Computed values

AgAu₆Bi (No. 123) by r²SCAN → optical reflectivity R at 450 nm 60 %, optical reflectivity R at 550 nm 67 %, optical reflectivity R at 633 nm 74 %, optical reflectivity R at 650 nm 75 %
Ca₂NbIr₄Ge₃ (No. 115) by r²SCAN → DOS at EF 0.67 per eV per atom
TiNb3Ir4 (P4/mmm) by r²SCAN → elastic constant C11 440 GPa, elastic constant C12 139 GPa, elastic constant C13 204 GPa, elastic constant C33 439 GPa, elastic constant C44 121 GPa, elastic constant C66 59.5 GPa
Sc2S (P63/mmc) by r²SCAN → optical reflectivity R at 450 nm 26 %, optical reflectivity R at 550 nm 39 %, optical reflectivity R at 633 nm 41 %, optical reflectivity R at 650 nm 41 %
Pr₃AsS₅Cl₂ (No. 9) by r²SCAN → electron mass 22° off the ab-plane normal 2.8 m₀, effective mass of electrons in the plane perpendicular to that direction 1.5 m₀
CsBrF₄ (No. 15) by r2SCAN + SOC → VB spin splitting 0.00 meV, valence-band spin-splitting constant 0.00 eV Å, conduction-electron spin splitting 0.00 meV, k-linear conduction-band spin-splitting coefficient 0.00 eV Å
LaNiPdGa (No. 160) by r²SCAN → heat of formation -0.7 eV atom⁻¹
Sr₃Rh₄As₄ (No. 217) by r²SCAN → volume 21 Å3/atom
RbTlSe₅ (No. 8) by r2SCAN + SOC → VB spin splitting 0.00 meV, valence-band spin-splitting constant 0.15 eV Å, conduction-electron spin splitting 67 meV
MgPtSi (No. 62) by r²SCAN → Pt 5d PDOS at EF (states/eV/Pt atom) 0.18, Si 3p PDOS at EF (states/eV/Si atom) 0.38
K3BiHg2O6 (C2/m) by r²SCAN → heat of formation -1.1 eV atom⁻¹
Y₅Pd₄In (No. 123) by r²SCAN → σ_abs/V for a small spherical nanoparticle in water at λ = 400–700 nm 26 μm²/μm³, σ_abs/V for a small spherical nanoparticle in water at λ = 700–1350 nm 8.0 μm²/μm³